Computed values

RPBE run on interstitial F at the MoSi2(110)/TaN(0001) coincidence interface (tetragonal MoSi2, N-terminated WC-type TaN), 1 solute per 0.71 nm², 4:9 surface unit cell match, twist angle 0.1°, TaN strain 2.8% and 2.5% (remark: not checked against measurements; an idealized interface, with no sites tried inside the TaN) finished: interstitial segregation energy from bulk MoSi2 at the lowest-energy segregation site (negative if exothermic) = -4.78 eV